DFT results

DFT-r2SCAN run on MgAg4P2 (R-3m) finished: volume per atom = 17.6 Å^3/atom